Calculated properties

| Formula | Space group | System | Theory | Calculated bandgap [eV] |
|---|---|---|---|---|
| Ni2Ga2O5 | P4/mmm | - | r²SCAN+U | 0.00 |
| AgBi$_{2}$GaO$_{5}$ | P2$_{1}$ | - | r²SCAN+rVV10 | 0.84 |
| Zr$_{4}$MnRuO | F$\bar{4}$3m | - | r²SCAN | 0.00 |
| ScNbN$_{2}$ | R3m | - | r²SCAN | 0.23 |
| MnCoB | Pmma | - | r²SCAN | 0.00 |
| Ni2GaAl3As2 | R3m | no spin | r²SCAN | 0.00 |
| Ti$_{3}$Mn$_{3}$O | Fd$\bar{3}$m | - | r²SCAN | 0.00 |
| V$_{4}$Pt$_{5}$Ge$_{5}$ | I$\bar{4}$ | - | HSE | 1.26 |